First-principles data

With DD-r²SCANH, we obtain for AsSeBr (space group R3m) (on the lattice of SbSeBr) a calculated band gap of 1.47 eV.
With BEEF-vdW, we obtain for SnPt4Zr (space group #216) (remark: without LO-TO splitting) a top zone-centre optical mode of 247 cm⁻¹.